compound	space group	method	E_f [eV/atom]
Nb2Cr3Si	P63/mmc	BEEF-vdW	-0.33